Ar<sub>i</sub> diffusion in Ti (P6<sub>3</sub>/mmc, #194) (in the fastest direction, within the (001) plane, under 1 bar of Ar, as if the solution stayed dilute and no compound formed) was studied in PBEsol + harmonic transition-state theory on rescaled r2SCAN geometries and vibrations (remark: not checked against measurements), where its log₁₀ of the permeability Φ (atoms m⁻¹ s⁻¹) at 100 °C equals -73.0, its log₁₀ of the permeability Φ (atoms m⁻¹ s⁻¹) at 400 °C equals -33.3 and its log₁₀ of the permeability Φ (atoms m⁻¹ s⁻¹) at 800 °C equals -14.8.
H<sub>i</sub> diffusion in Ta<sub>4</sub>N<sub>3</sub> (I4/mmm, #139) (no tunneling, in the fastest direction, within the (001) plane, under 1 bar of H2, as if the solution stayed dilute and no compound formed) was studied in RPBE + harmonic transition-state theory on rescaled r2SCAN geometries and vibrations (remark: not checked against measurements), where its log₁₀ of the permeability Φ (atoms m⁻¹ s⁻¹) at 100 °C equals -19.5, its log₁₀ of the permeability Φ (atoms m⁻¹ s⁻¹) at 400 °C equals -2.1 and its log₁₀ of the permeability Φ (atoms m⁻¹ s⁻¹) at 800 °C equals 6.1.
Within PBEsol + harmonic transition-state theory on rescaled r2SCAN geometries and vibrations, P<sub>i</sub> diffusion in RhSi (Pnma, #62) (at rest P takes a site of Si and pushes that atom out, in the fastest direction, along [010], under 1 bar of P2, as if the solution stayed dilute and no compound formed) (remark: not checked against measurements; the lowest interstitial has a host atom off its site, which may take a high barrier to reach; in the undisturbed crystal it would dissolve less, bind to vacancies more strongly and perhaps move faster; one saddle of the network is mostly a move of host atoms, with an assumed prefactor; one hop wasn't confirmed by a DFT saddle, so a barrier may be higher; reaching this path from the most stable site may cost more) is found to have a log₁₀ of the permeability Φ (atoms m⁻¹ s⁻¹) at 100 °C of -15.4, a log₁₀ of the permeability Φ (atoms m⁻¹ s⁻¹) at 400 °C of -1.0 and a log₁₀ of the permeability Φ (atoms m⁻¹ s⁻¹) at 800 °C of 5.7.
Within PBEsol + harmonic transition-state theory on rescaled r2SCAN geometries and vibrations, He<sub>i</sub> diffusion in TiAl (P4/mmm, #123) (in the fastest direction, along [001], under 1 bar of He, as if the solution stayed dilute and no compound formed) (remark: not checked against measurements; run without spin, though r2SCAN would give the crystal moments) is found to have a log₁₀ of the permeability Φ (atoms m⁻¹ s⁻¹) at 100 °C of -32.2, a log₁₀ of the permeability Φ (atoms m⁻¹ s⁻¹) at 400 °C of -10.5 and a log₁₀ of the permeability Φ (atoms m⁻¹ s⁻¹) at 800 °C of -0.5.